{"formula": "WVS4", "sg": "P-6m2", "case": "Sb substituting for S (next to 3 W), 1 in 16", "xc": "AM05", "electronic density of states near the Fermi level (within about 0.4 eV) [states/eV per atom]": 0.519, "electron spin polarization in an energy window around EF [%]": -4.61, "M_tot per cell [μB]": 0.916, "maximum spin magnetic moment on a single atom [μB]": 0.252}